rev-vdW-DF2 run on Ir(CH₂CHCH₂)₂/IrAl(110) with mixed Al/Ir termination (remark: a bond is so stretched that an adsorbate may be little more than its pieces; some starts fell apart, so it may be short-lived) finished: shortest bond from adsorbate Ir to surface Al = 2.40 Å, shortest bond from adsorbate Ir to surface Ir = 2.65 Å, shortest bond from adsorbate C to surface Ir = 2.17 Å, longest C-C bond length within the adsorbate = 1.50 Å, Ir-H bond length within the adsorbate = 1.95 Å, C-H bond length within the adsorbate = 1.15 Å